compound, symmetry, theory, density ρ [g/cm3], formation energy with respect to competing phases [meV/atom], cohesive energy Ec [eV per atom], D(EF) [per eV per atom]
V5C2, C2/m, r2SCAN, 5.85, 61, 5.94, 0.52